{"compound": "α-cristobalite SiO2(101) with 4.9 single silanols per nm²", "system": "reaction Zn-O-H* + TiCl4 → Zn-O-TiCl3* + HCl (next cycle's ligand exchange; following O-H* + ZnMe2 → O-ZnMe* + CH4 and then O-ZnMe* + H2O → O-Zn(OH)* + CH4; the grafted Zn is bonded to one O and one OH of the surface), 1.63 nm² cell", "method": "RPBE//r²SCAN+rVV10", "remark": "r2SCAN+rVV10 missed its lab check on barriers; other bonds change too", "forward activation energy E_a (from the initial state) [eV]": 1.19, "E_TS relative to the separated reactants [eV]": 0.54, "reverse barrier height measured from the adsorbed product state [eV]": 0.35, "overall activation energy (maximum energy increase from any state to any later state, including desorption) [eV]": 1.19}
{"compound": "bare α-Al2O3(0001)", "system": "reaction SiCl4 → SiCl3* + Cl* (dissociative adsorption), 1.37 nm² surface cell", "method": "rev-vdW-DF2//r²SCAN+rVV10", "remark": "r2SCAN+rVV10 missed its lab check on barriers", "activation energy from the adsorbed state [eV]": 0.65, "E_TS relative to the separated reactants [eV]": 0.02, "reverse barrier height [eV]": 1.88, "overall E_a (max. rise from any state to a later state) [eV]": 0.65}
{"compound": "dimerized silicon (100)-(2×1) with one Si–H bond per dimer atom", "system": "reaction Si-H* + Al(NMe2)3 → Si-Al(NMe2)2* + HNMe2 (ligand exchange on a hydrogen-ended surface), 1.18 nm² surface cell", "method": "r²SCAN+rVV10", "remark": "not checked against measurements", "activation energy from the adsorbed state [eV]": 0.75, "E_TS relative to the separated reactants [eV]": 0.10, "reverse barrier height measured from the adsorbed product state [eV]": 1.52, "overall activation energy (maximum energy increase from any state to any later state, including desorption) [eV]": 1.44}
{"compound": "Ge(100)-(2×1) with one SH and one H per dimer, all SH on the same side of the dimer row", "system": "reaction S-H* + TiCl4 → S-TiCl3* + HCl (first ligand exchange), surface cell area 1.28 nm²", "method": "r²SCAN+rVV10", "remark": "this method missed its lab check on barriers", "activation energy from the adsorbed state [eV]": 0.75, "transition state energy with respect to the isolated reactants [eV]": 0.27, "reverse reaction barrier relative to the adsorbed product state [eV]": 0.03, "overall activation energy, largest rise from any state to a later one, with desorption included [eV]": 0.75}
{"compound": "β-Si3N4(10-10) with surface group densities of 4.5 nm⁻² for NH2 and 4.5 nm⁻² for NH", "system": "etch step (*N)2SiF2 + HCl(g) → (*N)SiClF2 + *NH (HCl breaking the Si-N back bond; once the site has reacted with 1 HF), 1.32 nm² supercell", "method": "r²SCAN+rVV10", "remark": "this method missed its lab check on barriers; a higher saddle may lie on the way; a proton is already shared or passed in the adsorbed state; the saddle covers only a later part of the step", "activation energy from the adsorbed state [eV]": 2.37}